SnY3S2 (Immm) | r2SCAN meta-GGA | ΔEf: -1.77 eV per atom
Cr4TiSc (I-4m2) | r2SCAN meta-GGA | ΔEf: 0.21 eV per atom
Ba2CoMnAl2F14 (C2/c) | r2SCAN+U | ΔEf: -3.66 eV per atom
BaAg2VSeS3 (P1) | r2SCAN meta-GGA | ΔEf: -1.04 eV per atom
TlICl4 (Fddd) | r2SCAN+rVV10 | ΔEf: -0.65 eV per atom
ZnAu4Ag (C2/m) | r2SCAN meta-GGA | ΔEf: -0.10 eV per atom
ZnRhMg2Ba (P4/mmm) | r2SCAN meta-GGA | ΔEf: -0.29 eV per atom
RhMgTeO6 (P-31c) | r2SCAN meta-GGA | ΔEf: -1.45 eV per atom
MoNaFr2I6 (Fm-3m) | r2SCAN+U+rVV10 | ΔEf: -1.20 eV per atom
Ag2Sr2Ba (P21/m) | r2SCAN meta-GGA | ΔEf: -0.19 eV per atom
Pt8Fe2Mo (C2/m) | r2SCAN meta-GGA | ΔEf: -0.27 eV per atom
SrMgBr4 (P2/m) | r2SCAN+rVV10 | ΔEf: -1.99 eV per atom
Ir5Hf2Si3 (Cmc21) | r2SCAN meta-GGA | ΔEf: -0.92 eV per atom
LiCu2F5 (Cmcm) | r2SCAN+U | ΔEf: -2.16 eV per atom
Ga3Ru4B2 (P4/mmm) | r2SCAN meta-GGA | ΔEf: -0.32 eV per atom
PdMg (P4/mmm) | r2SCAN meta-GGA | ΔEf: -0.72 eV per atom
Sn2Sc6C (Fm-3m) | r2SCAN meta-GGA | ΔEf: -0.69 eV per atom
NbBaK5P4 (Cc) | r2SCAN+rVV10 | ΔEf: -0.77 eV per atom
RuMgRa2O6 (Fm-3m) | r2SCAN meta-GGA | ΔEf: -2.27 eV per atom
Ti4NbFe5 (P4/mmm) | r2SCAN meta-GGA | ΔEf: -0.15 eV per atom
C6H14ClNO (P21) | r2SCAN+rVV10 | ΔEf: -0.31 eV per atom
Ni2ScSb2 (P4/nmm) | r2SCAN meta-GGA | ΔEf: -0.41 eV per atom
Tl2CoMnCl6 (P-1) | r2SCAN+U | ΔEf: -1.29 eV per atom
HfInNiS3 (P-1) | r2SCAN meta-GGA | ΔEf: -1.07 eV per atom
LiAgH2F8 (P-1) | r2SCAN+rVV10 | ΔEf: -1.51 eV per atom
Al3MnHf3Ge2 (P-62m) | r2SCAN meta-GGA | ΔEf: -0.50 eV per atom
IrCo4Fe3 (P4/mmm) | r2SCAN meta-GGA | ΔEf: -0.14 eV per atom
RhPbRbF6 (Imma) | r2SCAN meta-GGA | ΔEf: -2.36 eV per atom
CuMn2 (P-1) | r2SCAN meta-GGA | ΔEf: -0.06 eV per atom
NbI2Cl5 (I4mm) | r2SCAN+rVV10 | ΔEf: -1.08 eV per atom
RuHgCsBr6 (C2) | r2SCAN+rVV10 | ΔEf: -0.78 eV per atom
Ag6AuIn (P-6m2) | r2SCAN meta-GGA | ΔEf: -0.06 eV per atom